With r²SCAN, we obtain for BaAgTeF [P4/nmm] a high-frequency dielectric constant ε$_∞$ (r2SCAN) of 5.74.